At the r2SCAN level, wurtzite AlN co-doped with Li (12.5% of cation sites) and P (12.5% of cation sites) (stress-free, one quasi-random Al36Li6P6N48 cell, uniform polarization reversal through the layered hexagonal structure) (remark: the same calculation in r2SCAN+rVV10 missed its lab check; real films switch at far lower fields) shows a homogeneous-switching coercive field from the path's steepest slope, forward of 21.7 MV/cm and a homogeneous-switching coercive field from the path's steepest slope, backward of 28.0 MV/cm.
At the r2SCAN+rVV10 level, polar orthorhombic (Pca21) HfO2 with Mg on 6.25% of the cation sites and compensating vacancies on 3.12% of the O sites ((111) film at +2% biaxial strain, one quasi-random Hf30Mg2O62 cell, uniform polarization reversal with the polar and spacer layers swapping roles) (remark: this method missed its lab check; another path to the same state is lower; real films switch at far lower fields) shows a homogeneous-switching coercive field from the path's steepest slope, forward of 16.0 MV/cm and a homogeneous-switching coercive field from the path's steepest slope, backward of 11.1 MV/cm.
At the LDA level, wurtzite GaN with Ca on 4.17% of the cation sites and Sn on 4.17% of the cation sites (stress-free, one quasi-random Ga44Ca2Sn2N48 cell, uniform polarization reversal through the layered hexagonal structure) (remark: the same calculation in r2SCAN+rVV10 missed its lab check; real films switch at far lower fields) shows a homogeneous-switching coercive field from the path's steepest slope, forward of 38.6 MV/cm and a homogeneous-switching coercive field from the path's steepest slope, backward of 38.2 MV/cm.
According to PBEsol, Pca2₁ HfO2 with 6.25% Ca on cation sites, compensated by vacancies on 3.12% of O sites ((001) film at 0% biaxial strain, one quasi-random Hf30Ca2O62 cell, uniform polarization reversal through the tetragonal structure) (remark: the same calculation in r2SCAN+rVV10 missed its lab check; the tetragonal structure is distorted; real films switch at far lower fields) has a homogeneous-switching coercive field from the path's steepest slope, forward of 15.4 MV/cm and a homogeneous-switching coercive field from the path's steepest slope, backward of 10.4 MV/cm.
According to LDA, polar orthorhombic (Pca21) ZrO2 with N on 3.12% of the anion sites and compensating vacancies on 1.56% of the O sites ((001) film at -2% biaxial strain, Zr32O61N2 cell, uniform polarization reversal through the tetragonal structure) (remark: the same calculation in r2SCAN+rVV10 missed its lab check; real films switch at far lower fields) has a homogeneous-switching coercive field from the path's steepest slope, forward of 9.3 MV/cm and a homogeneous-switching coercive field from the path's steepest slope, backward of 9.3 MV/cm.
According to r2SCAN, wurtzite Zn0.67Mg0.33O with Hf on 4.17% of the cation sites and compensating vacancies on 4.17% of the cation sites (stress-free, one quasi-random Zn28Mg16Hf2O48 cell, uniform polarization reversal through the layered hexagonal structure) (remark: the same calculation in r2SCAN+rVV10 missed its lab check; real films switch at far lower fields) has a homogeneous-switching coercive field from the path's steepest slope, forward of 5.9 MV/cm and a homogeneous-switching coercive field from the path's steepest slope, backward of 6.7 MV/cm.
At the r2SCAN+rVV10 level, Pca2₁ HfO2 with 12.5% Sc on cation sites, compensated by vacancies on 3.12% of O sites ((001) film at -2% biaxial strain, one quasi-random Hf28Sc4O62 cell, uniform polarization reversal through the tetragonal structure) (remark: this method missed its lab check; the tetragonal structure is distorted; real films switch at far lower fields) shows a homogeneous-switching coercive field from the path's steepest slope, forward of 19.1 MV/cm and a homogeneous-switching coercive field from the path's steepest slope, backward of 10.6 MV/cm.
According to r2SCAN, Pca2₁ HfO2 with 12.5% Gd on cation sites, compensated by vacancies on 3.12% of O sites ((111) film at +2% biaxial strain, one quasi-random Hf28Gd4O62 cell, uniform polarization reversal with oxygen crossing the cation planes, through Pbcm) (remark: the same calculation in r2SCAN+rVV10 missed its lab check; real films switch at far lower fields) has a homogeneous-switching coercive field from the path's steepest slope, forward of 19.2 MV/cm and a homogeneous-switching coercive field from the path's steepest slope, backward of 39.0 MV/cm.
According to LDA, Pca2₁ ZrO2 with 6.25% Ba on cation sites, compensated by vacancies on 3.12% of O sites ((001) film at 0% biaxial strain, one quasi-random Zr30Ba2O62 cell, uniform polarization reversal with oxygen crossing the cation planes, through Pbcm) (remark: the same calculation in r2SCAN+rVV10 missed its lab check; real films switch at far lower fields) has a homogeneous-switching coercive field from the path's steepest slope, forward of 15.7 MV/cm and a homogeneous-switching coercive field from the path's steepest slope, backward of 15.7 MV/cm.
According to r2SCAN+rVV10, wurtzite-structure GaN with 33.3% of its cation sites occupied by Lu ((0001) film at -2% biaxial strain, one quasi-random Ga32Lu16N48 cell, uniform polarization reversal through the layered hexagonal structure) (remark: this method missed its lab check; real films switch at far lower fields) has a homogeneous-switching coercive field from the path's steepest slope, forward of 36.4 MV/cm and a homogeneous-switching coercive field from the path's steepest slope, backward of 38.3 MV/cm.
According to r2SCAN+rVV10, Pca2₁ ZrO2 with 6.25% Ga on cation sites, compensated by vacancies on 1.56% of O sites ((111) film at +2% biaxial strain, one quasi-random Zr30Ga2O63 cell, uniform polarization reversal with oxygen crossing the cation planes, through Pbcm) (remark: this method missed its lab check; real films switch at far lower fields) has a homogeneous-switching coercive field from the path's steepest slope, forward of 13.5 MV/cm and a homogeneous-switching coercive field from the path's steepest slope, backward of 14.7 MV/cm.
At the PBEsol level, polar orthorhombic (Pca21) ZrO2 with Y on 3.12% of the cation sites and V on 3.12% of the cation sites (stress-free, one quasi-random Zr30YVO64 cell, uniform polarization reversal with oxygen crossing the cation planes, through Pbcm) (remark: the same calculation in r2SCAN+rVV10 missed its lab check; real films switch at far lower fields) shows a homogeneous-switching coercive field from the path's steepest slope, forward of 13.1 MV/cm and a homogeneous-switching coercive field from the path's steepest slope, backward of 12.5 MV/cm.